Within B3LYP-D4/C-PCM, TS1 in water for HF, accompanied by H3PO4, cleaving the Si-N bond of Si(NHSiH3)(NH2)2-NHSiH3 (cluster model for silicon nitride) (3 further explicit waters, etchant at 1 mol/L, its parts already together, associative path; at this point: Si-F forms) is found to have a Si-N distance (bond to the leaving group) of 1.682 Å, a magnitude of the imaginary frequency of 90 cm-1, a Si-F distance (forming bond) of 2.496 Å and an angle between the forming bond and the bond to the leaving group of 76 degrees.
Within harmonic transition-state theory on r2SCAN+rVV10//rev-vdW-DF2, the reaction O2* → 2 O* on Ir(111) precovered with 7.8 Cl per nm² (1.03 nm² cell) (remark: the same calculation in rev-vdW-DF2 missed its lab check on clean surfaces' barriers; the layer rearranges into a higher form than its reference, and a lower one may exist; the search may have missed a lower arrangement of the layer) is found to have a log10 of the forward rate constant in s⁻¹ (200 °C) of 10.5, a log10 of the forward rate constant in s⁻¹ (300 °C) of 11.0, a log10 of the forward rate constant in s⁻¹ (400 °C) of 11.3 and a log10 of the backward rate constant in s⁻¹ (300 °C, per site at unit coverages) of -2.2.
Within DFT-PBEsol, Ni_5/β-Si3N4(10-10), NH2 density 4.5 nm⁻², NH density 4.5 nm⁻² (putative global minimum, unreacted with the surface) (remark: the same calculation in r2SCAN+rVV10 missed its lab check; an atom lies within the surface; rests on an intact structure that is metastable against reacting with the surface; the program warned about an electronic state) is found to have an energy per atom relative to the bulk metal of 1.87 eV, a binding energy per atom against free atoms (positive if bound) of 3.59 eV and an energy to split into adsorbed clusters of 3 and 2 atoms of 2.38 eV.
Vacancy-mediated migration of W in Ni2Al3 [P-3m1, no. 164] (occupying the Ni lattice site, associated with a missing Ni atom) was studied in DFT (r2SCAN), where its Bader charge of W (in the lowest state) equals -3.23 e, its magnetic moment of W (in the lowest state) equals 0 μB, its relaxation volume (in the lowest state) equals 7.1 Å³, its shortest W-Al distance (in the lowest state) equals 2.54 Å and its shortest W-Ni distance (in the lowest state) equals 2.79 Å.
The etch step (*Ge)2(*GeH)Ge(NH2) + HCl(g) → (*Ge)2GeCl(NH2) + *GeH2 (HCl breaking the Ge-Ge dimer bond) on Ge(100)-(2×1), with one H on each dimer atom (1.28 nm² cell) was studied in RPBE//r2SCAN+rVV10 (remark: r2SCAN+rVV10 missed its lab check on barriers; a higher saddle may lie on the way; a proton is already shared or passed in the adsorbed state), where its activation barrier (from the adsorbed state) equals 1.61 eV.
Within ωB97M-V/C-PCM//B3LYP-D4, the aqueous cleavage of the Ge-Si bond of Ge(OH)-Si at a corner of a ten-atom cage cut from silicon and capped with H, as on a (111) face, with Si elsewhere (a cluster model of SiGe) by HF (3 further explicit waters, etchant at 1 mol/L, a second alternative to the lowest path found, direct path with no adduct) (remark: this method missed its lab check; rough, as a constrained structure stands in for a saddle; ωB97M-V's barriers for Ge and SiGe are far above those from measured etch rates) is found to have a Gibbs energy barrier at 25 °C (largest rise from the reactants or any minimum reached first) of 165.1 kJ/mol.
A Hg-on-Al substitution in AlN (aluminium nitride) (charge 0, spin 1/2, about C3v symmetry, nucleus: Hg with 4 N at 2.16 to 2.27 Å, part of the defect, 2.27 Å from the atom with the most spin) was studied in hybrid DFT (HSE06), where its net spin on the atom (in its Voronoi cell) equals 0.097 electrons, its net s spin on the atom (in its PAW sphere) equals -0.018 electrons, its net p spin on the atom (in its PAW sphere) equals 0.028 electrons and its net d spin on the atom (in its PAW sphere) equals 0.090 electrons.
the loss of one H atom from adsorbed CH2C(CH)O to the Al/Ru-terminated RuAl(110) surface, leaving CH2C(C)O* and H* was studied in rev-vdW-DF2 (remark: this method missed its lab check), where its activation barrier from the adsorbed reactant equals 0.74 eV.
An O atom (bonded to 4 In at 2.08 to 2.33 Å) in amorphous indium gallium oxide with an atomic In:Ga ratio of 2:1 (pristine, quenched model 8) was studied in HSE06 on r2SCAN geometries (remark: such values missed their lab check; a learned potential made the glass), where its quadrupole coupling C_Q of ¹⁷O equals 3.30 MHz.
Within DFT (r2SCAN), Ti on Hf's site in a stack of amorphous HfO2 between Ru(0001) electrodes (2.8 Å from the electrode's outer plane at interface 1, at a site bonded to 5 O + 3 Ru, 10.5×10¹³ per cm²) (remark: one site in one model; includes a wider rearrangement of the stack; another form of the defect shifts it differently; only its sign was checked against measurements) is found to have a shift of the electron barrier (positive if the effective work function rises) of 0.17 eV.
Within r2SCAN+rVV10, Ag/Cu(111) (single adatom, 1.5% biaxial compression) (remark: this method missed its lab check on metal adatoms) is found to have an adsorption energy from the free atom (negative if bound) of -2.715 eV.
Within RPBE on rescaled rev-vdW-DF2 geometries, H in-diffusion at Si/Ti-terminated TiSi(210) (axes b < c < a, the most weakly bound atom of an adsorbed layer of 10.3 H atoms/nm² (10 per cell), with the others left on the surface, from its most stable site up to 2.15 Å deep to that 2.15 to 4.3 Å deep) (remark: not checked against measurements; the saddle leads to a state with another adatom moved) is found to have an overall barrier (without zero-point energy) of 0.83 eV.
A Ta-on-Cd substitution in CdTe (cadmium(II) telluride) (charge +3, atom: Cd with 4 Te at 2.80 to 3.10 Å, 4.8 Å from the defect) was studied in PBEsol ΔSCF on r2SCAN geometries (remark: such values missed their lab check, which had only other elements), where its core-level Cd 3d binding-energy shift (relative to the perfect crystal) equals 0.77 eV.
The recoil ejection of HfF2 from the surface of fluorinated monoclinic HfO2(-111), with 18.3 F per nm², then modified (O replaced by 2 F: 2.3 per nm²) (center-of-mass impulse on HfF2 along the outward normal, with its Hf atom 1.52 Å below the highest atom and 5 Hf-F bonds to the substrate, cell area 1.31 nm², T = 0 K) was studied in RPBE on r2SCAN geometries (remark: not checked against measurements), where its frozen-atom removal energy (to take neutral HfF2 far away with every atom frozen) equals 13.35 eV.
loss of a C atom from CNH* to the Pt(111) surface, leaving NH* + C* was studied in rev-vdW-DF2 (remark: not checked against measurements), where its reaction energy (each species adsorbed separately) equals 0.07 eV.
Within r2SCAN + T-matrix and Boltzmann transport, La on In's site in wurtzite InN [P63mc] (neutral, 1e20 defects/cm³, averaged over directions) (remark: this method missed its lab check) is found to have a lattice thermal conductivity at 200 K of 94.2 W/(m K), a lattice thermal conductivity at 400 K of 52.3 W/(m K) and a lattice thermal conductivity at 600 K of 35.2 W/(m K).